Calculated properties

| crystal | space group | system | functional | density of states N(E) averaged over approximately EF ± 0.4 eV [states/eV per atom] |
|---|---|---|---|---|
| PtNi5Al6 | Pmmm | neutral Al vacancy (next to 6 Al and 8 Ni), 24-atom cell | HSE | 0.352 |
| Ti7C2N5 | R-3m | O substituting for N (site 2 of 3), 6.67% O | GGA-PBEsol | 0.346 |
| Hf2Nb2TiC5 | R-3m, rhombohedral | Zr_Hf center, doped with 16.7% zirconium | r²SCAN | 0.240 |
| Ba2CuGa7 | C222 | - | OFR2 | 0.360 |